| crystal | space group | method | remark | result |
|---|---|---|---|---|
| intermetallic MgIrPdIn | No. 216 | r²SCAN | - | ħω_p 5.96 eV; rms band velocity at the Fermi level 7.44 ×10⁵ m/s; electrical resistivity times electron MFP 11.5 ×10⁻¹⁶ Ω m² |
| Cs5NpS6 (cesium neptunium sulfide) | No. 12 | HSE06 | - | theoretical energy band gap 1.86 eV |
| Y4O4Se3 | No. 38 | r²SCAN | - | occupation n_4d per Y atom 1.3; centre of gravity of the occupied Y 4d states with respect to the top of the valence band -3.84 eV; occupation n_2p per O atom 4.9; centre of gravity of the occupied O 2p states with respect to the top of the valence band -3.69 eV; occupation n_4p per Se atom 4.5; centre of gravity of the occupied Se 4p states with respect to the top of the valence band -2.61 eV |
| intermetallic HfNbNi6 | No. 187 | r²SCAN | - | elastic stiffness C11 360 GPa; elastic stiffness C12 150 GPa; elastic stiffness C13 136 GPa; elastic stiffness C33 382 GPa; elastic stiffness C44 65.2 GPa |
| intermetallic ScMoRh6 | No. 123 | r²SCAN | - | avg. Bader charge (Sc) 1.60 e; avg. Bader charge (Mo) 1.05 e; avg. Bader charge (Rh) -0.44 e |
| LaCuTa2O7Br | No. 123 | r²SCAN | - | conduction-band effective mass 1.60 m₀ |
| NH4CoPO4·H2O | Pnma | r2SCAN+U+rVV10 | - | conduction-band effective mass 33.00 m₀ |
| CsRb2UF6 (cesium rubidium uranium fluoride) | No. 146 | HSE06 | - | theoretical minimum direct band gap 1.41 eV |
| Rb3CaHg2Br9 (rubidium calcium mercury bromide) | No. 164 | r2SCAN+rVV10 | - | occupation n_4p per Rb atom 6.0; centre of gravity of the occupied Rb 4p states with respect to the top of the valence band -9.77 eV; occupation n_5d per Hg atom 10; centre of gravity of the occupied Hg 5d states with respect to the top of the valence band -5.77 eV; occupation n_4p per Br atom 5.7; centre of gravity of the occupied Br 4p states with respect to the top of the valence band -1.40 eV |
| Mg2ZnTeO6 | No. 146 | r²SCAN | - | conduction-band effective mass 0.39 m₀ |
| Li2PaUO6 | R-3 | r²SCAN | - | formation energy per atom -3.28 eV atom⁻¹ |
| K2NpO2Br4 | C2/m | r2SCAN+U | - | average volume per atom 29.4 Å³/atom |
| FeRu5Ga4 | P4/mmm | r²SCAN | - | average volume per atom 13.4 Å³/atom |
| TaNb2Ir | P42/mmc | r²SCAN | - | imaginary part of the dielectric constant due to interband transitions at 0.5 eV 75; imaginary part of the dielectric constant due to interband transitions at 0.75 eV 71; imaginary part of the dielectric constant due to interband transitions at 1 eV 61; imaginary part of the dielectric constant due to interband transitions at 1.25 eV 42; imaginary part of the dielectric constant due to interband transitions at 1.5 eV 42; imaginary part of the dielectric constant due to interband transitions at 2 eV 37 |
| HfMnSi2 (hafnium manganese silicide) | No. 71 | r²SCAN | - | shortest Si–Si bond length 2.34 Å; shortest Mn–Si bond length 2.36 Å; shortest Hf–Si bond length 2.71 Å |
| Sc3CuSe | Cmcm | r²SCAN | metallic, and in good metals electrons carry most of the heat | Pugh's ductility index (B/G) 2.19; speed of longitudinal sound waves 5.31 km s⁻¹; speed of sound (transverse waves) 2.83 km s⁻¹; mean sound velocity v_m 3.16 km s⁻¹; Debye characteristic temperature 342 K; κ_L,min 0.81 W/m·K |